Calculated properties

HSE06, with the vacuum from r2SCAN+rVV10 gives the ordered BTe0.5Se0.5(0001) surface [P-3m1, no. 164] an ionisation energy by HSE06 of 5.39 eV and an electron affinity by HSE06 at the most stable face of 3.28 eV. DFT-HSE06 gives Rb2ZnSnTe4 [I-42m, no. 121] a calculated band gap of 1.44 eV. r2SCAN+rVV10 gives Ba(OH)Br [Pnma] a calculated least direct gap of 5.10 eV. DFT-HSE06 gives HgBe12S13 [R3, no. 146] a net moment of 0.00 μB per atom.